Relaxed structures from a DFT study of MoCp2 adsorbed on Si-terminated hexagonal MoSi2(10-11)

They can include metastable forms and reference structures, such as a clean host or a free molecule. Learned potentials proposed many of the starting structures, and made any amorphous part.

A slab (C10H10Mo31Si70), relaxed in rev-vdW-DF2 with the first 45 atoms held:
121
Lattice="13.8718 0 0 -5.2924 12.8226 0 0 0 25" pbc="T T F"
Si 7.802 1.327 6.018
Si 2.546 1.763 6
Si 3.97 3.891 6.018
Si -1.287 4.328 6
Si 0.137 6.456 6.018
Si 8.752 6.892 6
Si -3.696 9.02 6.018
Si 4.919 9.457 6
Si 6.343 11.585 6.018
Si 1.086 12.021 6
Si 11.927 1.24 6.596
Si 8.094 3.804 6.596
Si 4.261 6.369 6.596
Si 0.429 8.933 6.596
Si -3.404 11.498 6.596
Si 5.538 2.025 7.139
Mo 0.258 2.458 7.148
Si 1.705 4.59 7.139
Mo 10.297 5.023 7.148
Si -2.128 7.154 7.139
Mo 6.464 7.587 7.148
Si 7.911 9.719 7.139
Mo 2.631 10.152 7.148
Si 4.079 12.283 7.139
Mo -1.202 12.716 7.148
Mo 9.633 1.958 7.717
Mo 5.8 4.523 7.717
Mo 1.968 7.087 7.717
Mo -1.865 9.652 7.717
Mo 8.174 12.216 7.717
Mo 7.054 0.176 8.287
Si 1.803 0.589 8.296
Mo 3.221 2.74 8.287
Si 11.842 3.153 8.296
Mo -0.612 5.305 8.287
Si 8.009 5.718 8.296
Mo 9.427 7.869 8.287
Si 4.176 8.282 8.296
Mo 5.594 10.434 8.287
Si 0.343 10.847 8.296
Si 11.172 0.112 8.839
Si 7.34 2.676 8.839
Si 3.507 5.241 8.839
Si -0.326 7.805 8.839
Si -4.159 10.37 8.839
Si 4.681 0.882 9.432
Si 13.302 1.324 9.37
Si 0.839 3.44 9.427
Si 9.475 3.888 9.376
Si 10.879 5.996 9.424
Si 5.644 6.455 9.377
Si 7.06 8.558 9.42
Si 1.813 9.018 9.377
Si 3.213 11.139 9.419
Si -2.018 11.588 9.379
Si 1.138 5.902 10.041
Si 8.793 0.772 10.083
Si 4.972 3.366 10.052
Si -2.671 8.459 10.077
Si 7.339 11.021 10.079
Mo 11.003 1.955 10.475
Mo 7.178 4.532 10.469
Mo 3.349 7.083 10.483
Mo -0.472 9.672 10.548
Mo -4.316 12.197 10.509
Si 2.383 1.568 10.598
Si -1.443 4.109 10.589
Si 8.633 6.678 10.607
Si 4.813 9.236 10.592
Si 0.904 11.802 10.685
Mo -1.128 6.59 11.121
Mo 8.926 9.17 11.106
Mo 6.536 1.502 11.151
Mo 2.696 4.071 11.152
Mo 5.067 11.732 11.168
Mo 0.05 2.216 11.62
Mo 10.097 4.78 11.608
Mo 6.294 7.345 11.609
Mo 2.483 9.873 11.609
Mo -1.465 12.555 11.65
Si 12.543 0.136 11.804
Si 8.73 2.698 11.814
Si -2.696 10.336 11.814
Si 4.898 5.278 11.85
Si 1.086 7.695 11.852
Si 4.22 2.237 12.152
Si 0.366 4.704 12.213
Si 2.772 12.364 12.225
Si 10.452 7.268 12.272
Si 6.625 9.841 12.254
Si 1.414 0.374 12.806
Si 10.251 0.989 12.834
Si 11.686 2.962 12.841
Si 6.4 3.563 12.835
Si 7.868 5.472 12.792
Si 4.087 8.046 12.821
Si 2.591 6.105 12.87
Si -1.284 8.371 12.929
Si 8.857 10.987 12.916
Si 0.503 9.862 13.048
C -0.682 12.314 13.711
H 5.331 0.287 13.91
Mo -3.469 9.265 14.019
C -2.12 12.613 14.011
H 7.714 7.83 14.342
C -0.326 10.994 14.363
H 3.045 0.747 14.549
H 9.897 6.287 14.779
C -2.639 11.428 14.8
C 8.577 8.107 14.943
C -1.602 10.484 14.993
C 9.747 7.301 15.143
H 0.426 11.135 15.162
H -3.411 11.646 15.538
C 8.723 9.302 15.699
H 7.99 10.101 15.781
H -1.491 9.901 15.905
C -3.242 8.017 15.998
H -2.273 7.672 16.348
C 9.99 9.246 16.339
H -3.469 10.011 16.991

A slab (C10H10Mo31Si70), relaxed in rev-vdW-DF2 with the first 45 atoms held:
121
Lattice="13.8718 0 0 -5.2924 12.8226 0 0 0 25" pbc="T T F"
Si 7.802 1.327 6.018
Si 2.546 1.763 6
Si 3.97 3.891 6.018
Si -1.287 4.328 6
Si 0.137 6.456 6.018
Si 8.752 6.892 6
Si -3.696 9.02 6.018
Si 4.919 9.457 6
Si 6.343 11.585 6.018
Si 1.086 12.021 6
Si 11.927 1.24 6.596
Si 8.094 3.804 6.596
Si 4.261 6.369 6.596
Si 0.429 8.933 6.596
Si -3.404 11.498 6.596
Si 5.538 2.025 7.139
Mo 0.258 2.458 7.148
Si 1.705 4.59 7.139
Mo 10.297 5.023 7.148
Si -2.128 7.154 7.139
Mo 6.464 7.587 7.148
Si 7.911 9.719 7.139
Mo 2.631 10.152 7.148
Si 4.079 12.283 7.139
Mo -1.202 12.716 7.148
Mo 9.633 1.958 7.717
Mo 5.8 4.523 7.717
Mo 1.968 7.087 7.717
Mo -1.865 9.652 7.717
Mo 8.174 12.216 7.717
Mo 7.054 0.176 8.287
Si 1.803 0.589 8.296
Mo 3.221 2.74 8.287
Si 11.842 3.153 8.296
Mo -0.612 5.305 8.287
Si 8.009 5.718 8.296
Mo 9.427 7.869 8.287
Si 4.176 8.282 8.296
Mo 5.594 10.434 8.287
Si 0.343 10.847 8.296
Si 11.172 0.112 8.839
Si 7.34 2.676 8.839
Si 3.507 5.241 8.839
Si -0.326 7.805 8.839
Si -4.159 10.37 8.839
Si 4.684 0.889 9.418
Si 13.304 1.319 9.379
Si 0.837 3.442 9.425
Si 9.478 3.886 9.384
Si 10.873 6.006 9.435
Si 5.645 6.453 9.369
Si 7.066 8.563 9.424
Si 1.805 9.015 9.373
Si 3.245 11.127 9.417
Si -2.023 11.578 9.377
Si 8.804 0.782 10.08
Si 4.958 3.353 10.08
Si 1.134 5.904 10.068
Si -2.706 8.456 10.114
Si 7.353 11.048 10.071
Mo 11.01 1.958 10.48
Mo 7.173 4.519 10.469
Mo 3.348 7.082 10.476
Si 0.973 11.845 10.493
Mo -4.301 12.217 10.504
Si 2.405 1.573 10.562
Si -1.442 4.106 10.585
Si 8.642 6.692 10.636
Si 4.77 9.243 10.578
Mo -0.485 9.645 10.58
Mo -1.138 6.58 11.14
Mo 6.54 1.498 11.164
Mo 2.68 4.053 11.177
Mo 8.922 9.197 11.157
Mo 5.087 11.743 11.181
Mo 0.069 2.219 11.615
Mo 10.097 4.785 11.621
Mo 6.277 7.33 11.595
Mo 2.457 9.922 11.588
Mo -1.357 12.505 11.584
Si 8.737 2.698 11.826
Si 4.883 5.263 11.837
Si 1.107 7.781 11.784
Si 12.61 0.107 11.886
Si -2.712 10.401 11.927
Si 4.188 2.135 12.223
Si 0.345 4.695 12.226
Si 6.571 9.824 12.163
Si 2.719 12.368 12.235
Si 10.408 7.224 12.459
Si 0.333 10.924 12.715
Si 1.699 0.482 12.783
Si 10.271 0.978 12.825
Si 11.701 2.962 12.831
Si 6.372 3.554 12.827
Si 7.866 5.425 12.785
Si 2.586 6.131 12.848
Si 4.045 8.082 12.816
Si -1.34 8.467 12.789
Si 8.896 11.132 12.869
H 7.413 7.687 13.946
Mo -3.777 9.162 14.161
C -0.497 8.771 14.478
C 0.029 10.206 14.558
C 8.05 8.155 14.689
H 0.237 8.001 14.751
H 7.193 10.222 14.832
H 1.055 10.31 14.946
C 7.929 9.49 15.159
C -1.791 8.756 15.278
C -0.97 10.944 15.305
H 9.35 6.447 15.353
C 9.07 7.494 15.438
H -0.91 12.017 15.498
C -1.99 10.127 15.743
H -1.927 7.889 15.925
C 8.891 9.679 16.176
C 9.579 8.444 16.36
H -2.707 10.47 16.482
H 9.05 10.602 16.728
H 10.352 8.266 17.1
